We ran PET-OMAD-S (machine-learned potential) on BaAlGeH (space group P3m1) and found that its elastic constant C44 is 39.45 GPa, its Poisson's ratio (Hill average) is 0.198, its longitudinal speed of sound in a polycrystal is 4.449 km/s, its transverse speed of sound in a polycrystal is 2.729 km/s and its elastic Debye temperature is 326.4 K.
When HfSiC2 (space group P3m1) is calculated with MACE-MPA-0 (machine-learned potential) (remark: doubtful: it relaxed to a cell whose proportions differ from the given one's by over 8%), the elastic constant C44 is 50.73 GPa, the Poisson's ratio (Hill average) is 0.356, the longitudinal speed of sound in a polycrystal is 5.595 km/s, the transverse speed of sound in a polycrystal is 2.644 km/s and the elastic Debye temperature is 376.4 K.